Simulation summary

According to r2SCAN, tetragonal BiCuOTe (bismuth copper oxytelluride) [P4/nmm, tetragonal] has a V/N of 19.6 Å3/atom. According to HSE06, rhombohedral Hg4SiGe3 [R3m, rhombohedral] has a formation energy of 0.31 eV per atom. According to r2SCAN, tetragonal Ir2Cu [I4/mmm, tetragonal] has a V/N of 13.5 Å3/atom. At the r2SCAN+rVV10 level, rhombohedral NbBSe [R-3m, rhombohedral] (uniaxially strained by +1.5% along [1-100]) shows a V/N of 15.3 Å3/atom. At the PBEsol level, monoclinic TlAsF4 [C2, monoclinic] shows an average electron effective mass of 1.34 m0. According to PBEsol, WTi4C5 [I4/m] has a V/N of 9.9 Å3/atom. According to r2SCAN, tetragonal BaSrMoWO8 [I-4m2, tetragonal] has an average electron effective mass of 1.29 m0. According to HSE06, trigonal W2HfSi2C5 [P3m1, trigonal] has a V/N of 12.4 Å3/atom.